Simulation summary

rhombohedral In3Te4 (R-3m) / r²SCAN+rVV10 / formation energy: -0.40 eV atom⁻¹
Mo0.738Cr0.262Si2 (P6222), random alloy / DFT (r2SCAN) / formation energy: -0.37 eV atom⁻¹
GexSi1−xO2 (x = 0.881) (P42/mnm), chemically disordered alloy / DFT (r2SCAN) / formation energy: -1.94 eV atom⁻¹
Ni2Si0.75Fe0.25O4 (Fd-3m), chemically disordered alloy / r²SCAN+U / formation energy: -1.86 eV atom⁻¹
(LuxSc1−x)2Si2O7 (x = 0.25) (C2/m), chemically disordered alloy / DFT (r2SCAN) / formation energy: -3.45 eV atom⁻¹
ZnO1−xTex (x = 0.022) (F-43m), chemically disordered alloy / DFT (r2SCAN) / formation energy: -1.58 eV atom⁻¹
TaPNCl7 (P21/c) / r²SCAN+rVV10 / formation energy: -1.26 eV atom⁻¹
tetragonal YOI (P4/nmm) / r²SCAN+rVV10 / formation energy: -3.05 eV atom⁻¹
wolframite-type ScTaO4 / DFT (r2SCAN) / formation energy: -3.48 eV atom⁻¹
tetragonal SmSbTe (P4/nmm) / r²SCAN+rVV10 / formation energy: -1.39 eV atom⁻¹
monoclinic NaSbF4 (P21/c) / r²SCAN+rVV10 / formation energy: -2.72 eV atom⁻¹
triclinic AgBiFe2O6(O2) (P1) / DFT (r2SCAN) / formation energy: -0.93 eV atom⁻¹